Formula  System  Theory  Remark  E_reaction (passivation, F2 reservoir) at E_F = E_midgap of amorphous HfO2, negative for exothermic [eV]  Passivation energy from 2 HF with H2 as by-product, negative when exothermic, Fermi level mid-gap in amorphous HfO2 [eV]
an O vacancy with added 2 F near the interface of amorphous HfO2 on amorphous SiO2 (model 2)  0.3 Å into the amorphous HfO2 from interface 1  hybrid DFT (HSE06)  one site in one model; a lower structure may be missing; not checked against measurements  -7.93  -2.12